## Pt12Si5 in I4/m
r2SCAN results
lowest unscreened intraband plasma energy over electric-field directions: 2.94 eV
lowest-energy plasmon: 18.23 eV
width of the energy range where the principal components of Re ε differ in sign: 0.00 eV

## Pt3BaSi in P4mm
r2SCAN results
lowest unscreened intraband plasma energy over electric-field directions: 3.26 eV
lowest-energy plasmon: 22.72 eV

## Cu2Si in P-62m
r2SCAN results
lowest unscreened intraband plasma energy over electric-field directions: 4.90 eV
lowest-energy plasmon: 17.81 eV

## Al2GaIr3 in P4/mmm
r2SCAN results
lowest unscreened intraband plasma energy over electric-field directions: 4.23 eV
lowest-energy plasmon: 19.76 eV
width of the energy range where the principal components of Re ε differ in sign: 0.00 eV

## Nb4B3C2 in Cmcm
r2SCAN results
lowest unscreened intraband plasma energy over electric-field directions: 2.09 eV

## Cr5B2P in I4/mcm
r2SCAN results
lowest unscreened intraband plasma energy over electric-field directions: 2.70 eV
lowest-energy plasmon: 23.58 eV
width of the energy range where the principal components of Re ε differ in sign: 0.00 eV

## Ru3P2 in P-3m1
r2SCAN results
lowest unscreened intraband plasma energy over electric-field directions: 4.85 eV
lowest-energy plasmon: 23.12 eV
width of the energy range where the principal components of Re ε differ in sign: 0.00 eV

## Ru4AlGe3 in P4/mmm
r2SCAN results
lowest unscreened intraband plasma energy over electric-field directions: 5.35 eV
lowest-energy plasmon: 22.77 eV
width of the energy range where the principal components of Re ε differ in sign: 0.00 eV